Simulation summary

We ran PBEsol on r2SCAN geometries on Cd dissolved interstitially in low-k organosilicate glass (SiCOH) with two CH3 groups for every three Si (net charge +1, Fermi energy at midgap, cell average over ground-state sites) (remark: not checked against measurements; the glass is a bond-switching model) and found that its formation energy in the Cd-rich limit (bulk Cd reference) is 2.32 eV and its solution energy with a gas-phase Cd atom as reference is 1.12 eV.

When an interstitial C atom in cubic Ni3Al (No. 221) (most favorable site, C 6-fold coordinated to Ni, μ_C referenced to CH4 consumed and H2 formed) is calculated with r²SCAN (remark: not checked against measurements; run without spin, though r2SCAN would give the crystal moments), the E_sol (no ZPE) is 0.96 eV and the heat of solution with zero-point correction is 0.43 eV.

When one HF molecule in porous low-k organosilicate glass (SiCOH) with two methyl groups per three Si atoms (simulated as Si27C18O45H54) (min.-energy site, 1 cell, d(center–nearest atom) = 2.67 Å in pristine glass, min. contact d(H···O) = 1.63 Å) is calculated with rev-vdW-DF2 on r2SCAN+rVV10 geometries (remark: not checked against measurements; the glass is a bond-switching model), the solution energy (relative to the free gas, negative if bound) is -0.54 eV.

We ran RPBE on r2SCAN geometries on substitutional Si on the N site in cubic TiN (No. 225) (remark: not checked against measurements) and found that its Si impurity formation energy, referenced to bulk Si and N2 is 5.91 eV.

When Si on Al's site in TiAl3 (I4/mmm) (the lowest of the inequivalent sites) is calculated with PBEsol on r2SCAN geometries (remark: not checked against measurements), the dissolution energy of Si with elemental bulk Si and Al as reference states is -0.39 eV.

We ran r2SCAN+rVV10 on r2SCAN geometries on La dissolved interstitially in low-k organosilicate glass (SiCOH) with two CH3 groups for every three Si (charge state q = 0, lowest-energy site per supercell, averaged over supercells) (remark: not checked against measurements; the glass is a bond-switching model) and found that its formation energy in the La-rich limit (bulk La reference) is 0.73 eV and its solution energy with a gas-phase La atom as reference is -3.48 eV.

When one CO molecule in low-density SiO2 glass (min.-energy site, 1 cell, d(center–nearest atom) = 3.34 Å in pristine glass, min. contact d(C···O) = 3.10 Å) is calculated with r2SCAN on r2SCAN+rVV10 geometries (remark: not checked against measurements; the glass is a bond-switching model), the solution energy (relative to the free gas, negative if bound) is -0.12 eV.

We ran optB86b-vdW on r2SCAN geometries on Ta on Sc's site in Al3Sc (Pm-3m) (remark: not checked against measurements) and found that its dissolution energy of Ta with elemental bulk Ta and Sc as reference states is 1.21 eV.

When substitutional Pt on the W site in tetragonal WSi2 (No. 139) (Δμi ≤ 0 and vacancy E_f ≥ 0 as the only bounds on the rich limits, no limits from other compounds) is calculated with RPBE on r2SCAN geometries (remark: not checked against measurements; may not be converged with the cell's size), the Pt impurity formation energy in the W-rich limit, referenced to bulk Pt is 1.81 eV and the Pt impurity formation energy in the Si-rich limit, referenced to bulk Pt is 0.90 eV.

When Ag at a substitutional site in hexagonal Re (No. 194) is calculated with RPBE on r2SCAN geometries (remark: not checked against measurements), the Ag defect formation energy (reference: elemental bulk Ag) is 1.85 eV.

We ran r2SCAN+rVV10 on rescaled r2SCAN geometries on interstitial C in Ni2Al3 (P-3m1) (most stable site, C next to 1 Ni and 4 Al, C taken from CH4 with release of H2) (remark: not checked against measurements) and found that its E_sol (no ZPE) is 4.14 eV and its solution energy including r2SCAN zero-point energy is 3.58 eV.

We ran RPBE on r2SCAN geometries on substitutional Sn on the N site in tetragonal TiAlN2 (No. 141) (alloy with ordered site occupancies) (remark: not checked against measurements) and found that its Sn impurity formation energy, referenced to bulk Sn and N2 is 12.27 eV.

When oxygen trapped by the titanium vacancy in hexagonal Ti5Si3 (No. 193) (the lowest of the inequivalent Ti sites, O next to 5 Ti, including the vacancy's formation, O taken from O2 gas, removed Ti referred to the pure element) is calculated with r²SCAN (remark: not checked against measurements; a site further from the vacancy may bind it more), the E_sol (no ZPE) is -2.23 eV and the heat of solution with zero-point correction is -2.21 eV.

We ran RPBE on rescaled r2SCAN geometries on an interstitial O atom in cubic Ir (No. 225) (most stable position, O coordination: 4 Ir, O source: O2(g)) (remark: the same calculation in r2SCAN missed its lab check on heats of solution) and found that its E_sol (no ZPE) is 2.59 eV and its solution energy including r2SCAN zero-point energy is 2.66 eV.

When an extra Cu atom in borosilicate glass with four B to 15 Si (net charge +2, Fermi energy at midgap, cell average over ground-state sites) is calculated with PBEsol on r2SCAN geometries (remark: not checked against measurements; the glass is a bond-switching model), the formation energy in the Cu-rich limit (bulk Cu reference) is 5.46 eV and the solution energy with a gas-phase Cu atom as reference is 1.39 eV.

We ran PBE0-D3(BJ) on r2SCAN+rVV10 geometries on one NH3 molecule in hydrogenated amorphous carbon (a-C:H) with 36% H (modelled as C96H54) (at one cell's lowest site, centred 2.12 Å from the nearest atom of the undisturbed glass, closest contact H to C 2.11 Å) (remark: not checked against measurements; the glass is a bond-switching model; for the intact gas, which may also react with the glass) and found that its solution energy (relative to the free gas, negative if bound) is -0.08 eV.

We ran PBE0-D3(BJ) on r2SCAN+rVV10 geometries on one H2O molecule in amorphous SiO2 with one OH group per six Si atoms (Si36O75H6 model) (min.-energy site, 1 cell, d(center–nearest atom) = 2.35 Å in pristine glass, min. contact d(O···H) = 1.59 Å) (remark: not checked against measurements; the glass is a bond-switching model) and found that its solution energy (relative to the free gas, negative if bound) is -0.72 eV.

When an interstitial Al in organosilicate glass (SiCOH) where methyl groups number one-third of the Si atoms (net charge +1, Fermi energy at midgap, cell average over ground-state sites) is calculated with DD-PBE0 on r2SCAN geometries (remark: not checked against measurements; the glass is a bond-switching model), the solution energy with a gas-phase Al atom as reference is -3.26 eV.

We ran r²SCAN on an extra Ir atom in amorphous Ti42C17N41 (relaxed from the largest voids, mean over sites) (remark: not checked against measurements; a learned potential made the glass) and found that its formation energy in the Ir-rich limit (bulk Ir reference) is 0.73 eV.

When an extra Na atom in amorphous Ta2N (relaxed from the largest voids, mean over sites) is calculated with PBEsol on r2SCAN geometries (remark: not checked against measurements; a learned potential made the glass; the glass settled further at some sites), the formation energy in the Na-rich limit (bulk Na reference) is 1.62 eV.

We ran r²SCAN on Cu on Ru's site in RuTi (Pm-3m) (remark: not checked against measurements) and found that its dissolution energy of Cu with elemental bulk Cu and Ru as reference states is 1.81 eV.

We ran r²SCAN on substitutional Cu on the Mo site in hexagonal MoC (No. 187) (remark: not checked against measurements) and found that its dissolution energy of Cu with elemental bulk Cu and Mo as reference states is 4.16 eV.

We ran rev-vdW-DF2 on r2SCAN+rVV10 geometries on one Ar atom in OSG network (SiCOH) of composition Si32C16O48H32 whose bridging units are 25% CH2 (min.-energy site, 1 cell, d(center–nearest atom) = 2.75 Å in pristine glass, min. contact d(Ar···H) = 2.85 Å) (remark: not checked against measurements; the glass is a bond-switching model) and found that its solution energy (relative to the free gas, negative if bound) is -0.22 eV.

We ran DD-PBE0 on r2SCAN geometries on an extra Ga atom in organosilicate glass (SiCOH), CH2 bridge fraction 25% (net charge +1, Fermi energy at midgap, cell average over ground-state sites) (remark: not checked against measurements; the glass is a bond-switching model) and found that its solution energy with a gas-phase Ga atom as reference is -1.41 eV.

When one Ar atom in hydrogenated amorphous silicon-carbon alloy (a-SiC:H) with 42 at.% H (model composition Si40C44H60) (min.-energy site, 1 cell, d(center–nearest atom) = 2.46 Å in pristine glass, min. contact d(Ar···H) = 2.56 Å) is calculated with rev-vdW-DF2 on r2SCAN+rVV10 geometries (remark: not checked against measurements; the glass is a bond-switching model), the solution energy (relative to the free gas, negative if bound) is -0.09 eV.

We ran r²SCAN on one excess Li atom in amorphous carbon hydrogenated to 36 at.% H (charge state q = 0, lowest-energy site per supercell, averaged over supercells) (remark: not checked against measurements; the glass is a bond-switching model; charge or spin leaves the guest in some cells) and found that its formation energy in the Li-rich limit (bulk Li reference) is -0.15 eV and its solution energy with a gas-phase Li atom as reference is -1.73 eV.

We ran r²SCAN on an extra Zn atom in amorphous CaMgSi2O6 (charge 0, mean over cells' lowest sites) (remark: not checked against measurements; a learned potential made the glass) and found that its formation energy in the Zn-rich limit (bulk Zn reference) is 1.88 eV and its solution energy with a gas-phase Zn atom as reference is 0.40 eV.

We ran DD-PBE0 on r2SCAN geometries on an interstitial Li atom in fluorinated silicate glass (SiOF) containing 7% F (net charge +1, Fermi energy at midgap, cell average over ground-state sites) (remark: not checked against measurements; the glass is a bond-switching model) and found that its solution energy with a gas-phase Li atom as reference is -4.12 eV.

When oxygen trapped by the cobalt vacancy in cubic CoSi (No. 198) (O coordinated by 2 Si and 1 Co, vacancy formation energy included, O from H2O releasing H2, removed Co referenced to elemental Co) is calculated with r2SCAN+rVV10 on rescaled r2SCAN geometries (remark: not checked against measurements), the E_sol (no ZPE) is 3.21 eV and the solution energy including r2SCAN zero-point energy is 3.00 eV.

We ran r2SCAN+rVV10 on one N2 molecule in carbon-doped oxide (SiCOH) with one CH3 for every three Si (amorphous Si30C10O55H30 model) (min.-energy site, 1 cell, d(center–nearest atom) = 3.42 Å in pristine glass, min. contact d(N···H) = 3.15 Å) (remark: not checked against measurements; the glass is a bond-switching model) and found that its solution energy (relative to the free gas, negative if bound) is -0.25 eV and its ZPE correction to the solution energy is 0.02 eV.

We ran r²SCAN on amorphous Cu50Ta50 with one added W atom (relaxed from the largest voids, site-averaged) (remark: not checked against measurements; a learned potential made the glass) and found that its formation energy in the W-rich limit (bulk W reference) is 1.26 eV and its solution energy at the saddle point of the lowest-barrier hop, relative to bulk W is 2.60 eV.

We ran r²SCAN on substitutional Mg on the Ta site in hexagonal TaSi2 (No. 180) (remark: not checked against measurements) and found that its dissolution energy of Mg with elemental bulk Mg and Ta as reference states is 2.79 eV.